Calculated properties

| Compound | Case | Functional | Result |
|---|---|---|---|
| In2Te3 | sheet, two layers, parallel, Te over Te | PBE+D3(BJ) | density of states within about 0.2 eV of the Fermi level 0.420 states/eV per atom; binding energy of the two layers 0.242 J/m² |
| WSTe | freestanding sheet | GGA-PBEsol | calculated smallest direct gap 1.570 eV |